Simulation summary

compound  system  theory  remark  result
reaction Ti(CH2)(CH3)Cp2* → Ti(CH3)Cp2* + CH2* on Si-terminated C49-TiSi2(021) (axes a < c < b)  -  harmonic transition-state theory on rev-vdW-DF2  this method missed its lab check on barriers  log10 of the rate constant of the forward reaction in s⁻¹ at 200 °C 3.9; log10 of the rate constant of the forward reaction in s⁻¹ at 300 °C 5.4; log10 of the rate constant of the forward reaction in s⁻¹ at 400 °C 6.4; lg(k_rev/s⁻¹) at 300 °C, site-normalised, unit coverages 7.3
ring opening of Si(OH)2O(SiH2O), a cluster model of strained SiO2, by H2PO4⁻ in aqueous solution at the Si–O bond of Si(OH)2-O  3 additional explicit water molecules, 1 M etchant, associative mechanism  ωB97M-V/C-PCM//B3LYP-D4  this method missed its lab check  effective activation Gibbs energy at 25 °C (maximum rise above the lowest preceding minimum, reactants included) 5.5 kJ/mol; log₁₀(k_TST/s⁻¹) per bond (25 °C, [etchant] = 1 M) 11.8